First-principles data

DFT (PBE) gives a 2D slab of HfSSe a mean in-plane Young's modulus of the sheet of 72.12 N/m.
DFT (PBEsol) predicts that a 2D slab of BP has a mean in-plane Young's modulus of the sheet of 135.7 N/m.